- C10H7N3 (P-1), +1.2% biaxial strain in the (010) plane: r2SCAN+D3(BJ) maximum distance from H to its first-shell neighbors 1.084 Å, out-of-plane strain normal to (010) -1.201 %
- C20H16Br2 (P-1), -1.6% biaxial strain in the (001) plane: HSE06+D3 maximum distance from H to its first-shell neighbors 1.086 Å, out-of-plane strain normal to (001) 0.763 %
- H6InGaN2F6 (Cm, #8), +1% equibiaxial strain in (001): r2SCAN maximum distance from H to its first-shell neighbors 1.028 Å, out-of-plane strain normal to (001) -0.835 %
- C4H6N4O3S2 (P-1, #2): r2SCAN+D3(BJ) maximum distance from H to its first-shell neighbors 1.094 Å